compound	space group	system	functional	remark	result
polar orthorhombic zirconia	-	W$_{i}$ center	DD-RSH-CAM	this charge state isn't settled	nearest-neighbour W–O distance, charge state +6 1.85 Å; nearest-neighbour W–O distance, charge state +5 1.85 Å; nearest-neighbour W–O distance, charge state +4 1.93 Å; nearest-neighbour W–O distance, charge state +3 2.02 Å; nearest-neighbour W–O distance, charge state +2 2.04 Å; nearest-neighbour W–O distance, charge state +1 2.06 Å
Al(CH$_{3}$)$_{2}$Cl/Rh(111)	-	-	detailed balance with unit sticking on r²SCAN+rVV10//rev-vdW-DF2	the same calculation in rev-vdW-DF2 missed its lab check on binding energies; some starts fell apart, so it may be short-lived; the slab's lower magnetic state isn't used	log10 of the thermal desorption rate constant k$_{des}$ in s⁻¹ at 200 °C -7.4; log10 of the thermal desorption rate constant k$_{des}$ in s⁻¹ at 300 °C -3.0; log10 of the thermal desorption rate constant k$_{des}$ in s⁻¹ at 400 °C 0.0
wurtzite ZnO containing 4.17 at.% calcium relative to total cations	-	stress-free, one quasi-random Zn46Ca2O48 cell	DFT (PBEsol)	the same calculation in r2SCAN+rVV10 missed its lab check	optical dielectric constant normal to the c-axis 5.05; ε$_{zz}$^∞ (z ∥ c) 5.11
BN	F-43m	In on B's site at the intrinsic stacking fault on (111), charge 0	DFT (r2SCAN)	-	Bader charge on In at the site closest to the fault plane 1.70 e; nearest-neighbour distance of In at the site closest to the fault plane 1.915 Å; net atomic charge of In from Bader analysis, far from the fault 1.68 e; In nearest-neighbour distance far from the fault plane 1.913 Å; V$_{rel}$ (far from the fault) 15.9 Å3